Calculated properties

orthorhombic Co$_2$PdP (space group Cmcm) was studied in r²SCAN, where its Co-site V$_{zz}$ equals 2.70 ×10²¹ V/m², its EFG asymmetry parameter η at the Co site equals 0.30, its absolute value of the nuclear quadrupole coupling constant of cobalt equals 27.4 MHz, its highest nuclear quadrupole resonance frequency of cobalt equals 5.83 MHz, its P-site V$_{zz}$ equals 2.38 ×10²¹ V/m² and its EFG asymmetry parameter η at the P site equals 0.98. BaAgAmSe3 (space group Cmcm) was studied in r2SCAN+rVV10, where its total DOS at the Fermi energy calculated with SOC equals 0.60 per eV per atom. tetragonal Y$_2$ScPd$_2$ (space group P4/mbm) was studied in r²SCAN, where its free-carrier plasma frequency equals 2.34 eV, its RMS Fermi velocity equals 2.56 ×10⁵ m/s, its resistivity–mean free path product (ρλ) equals 25.3 ×10⁻¹⁶ Ω m², its lowest plasma frequency ω$_p$ equals 1.88 eV, its plasma frequency along the direction where it is highest equals 3.06 eV and its resistivity × MFP along the best axis equals 15.6 ×10⁻¹⁶ Ω m². Within r²SCAN, zinc blende BP is found to have a ⟨V$_{Bader}$⟩(B) of 6.5 Å3 and a ⟨V$_{Bader}$⟩(P) of 16.9 Å3. Dy3Ir4Ge13 (space group Pm-3n) was studied in r²SCAN, where its volume per atom equals 18.1 Å3/atom. Li2VI4 (space group Cmmm) was studied in r2SCAN+U+rVV10, where its largest sphere-integrated spin magnetic moment equals 2.71 Bohr magnetons. Within r2SCAN+rVV10, trigonal Ra$_2$SrN$_2$ (space group P$\bar{3}$m1) is found to have a mean Bader charge on radium atoms of 1.06 e, a mean Bader charge on strontium atoms of 1.47 e and a mean Bader charge on nitrogen atoms of -1.80 e. PtSbTe (space group Pmn21) was studied in r2SCAN+rVV10, where its free-carrier plasma frequency equals 4.46 eV, its RMS Fermi velocity equals 6.00 ×10⁵ m/s, its resistivity–mean free path product (ρλ) equals 16.0 ×10⁻¹⁶ Ω m², its lowest plasma frequency ω$_p$ equals 4.25 eV, its plasma frequency along the direction where it is highest equals 4.81 eV and its resistivity × MFP along the best axis equals 13.9 ×10⁻¹⁶ Ω m². Zr2Ga2Al (space group P4/mbm) was studied in r²SCAN, where its CIE L* equals 77, its a* equals -1, its CIE 1976 b* coordinate equals 2 and its chroma (C*$_{ab}$) equals 2. Within r²SCAN, orthorhombic Mg$_2$Pt$_4$Al$_3$ (space group Cmce) is found to have a 400–700 nm absorption cross section per volume of a sphere in water in the small-particle limit of 21 μm²/μm³ and a 700–1350 nm absorption cross section per volume of a sphere in water in the small-particle limit of 3.9 μm²/μm³. Within r²SCAN, TiTa2Si6 (space group C222) is found to have an absolute value of the nuclear quadrupole coupling constant of tantalum of 385 MHz and a highest nuclear quadrupole resonance frequency of tantalum of 79.0 MHz. cubic SiF$_4$ (space group I$\bar{4}$3m) was studied in r2SCAN+rVV10, where its n(Si 3p) per atom summed over filled states equals 0.7, its silicon 3p band centre (filled states only, valence band top at zero) equals -2.90 eV, its n(F 2p) per atom summed over filled states equals 5.6 and its fluorine 2p band centre (filled states only, valence band top at zero) equals -1.63 eV. rhombohedral SrCaMg$_2$In$_4$ (space group R$\bar{3}$m) was studied in r²SCAN, where its Fermi-level density of states equals 0.33 per eV per atom. Within HSE, orthorhombic In$_2$CrS$_4$ (space group Imma) is found to have a calculated minimum direct band gap of 0.66 eV. tetragonal RhMoO$_4$ (space group I4$_1$md) was studied in r2SCAN+U, where its separation of the two highest valence bands in the VBM spin channel equals 0.19 eV. hexagonal CeNiPH$_2$ (space group P6$_3$/mmc) was studied in r²SCAN, where its formation enthalpy equals -0.87 eV atom⁻¹.